Computed values

Compound; Space group; System; Functional; Cleaving energy [J/m2]
MnFeP₂S₆; #5; 2D sheet, layer count 2; rev-vdW-DF2; 0.33